Calculated properties

According to r2SCAN, Sr2CuFeO3Se (P4/nmm) has a V/N of 15 Å³ per atom.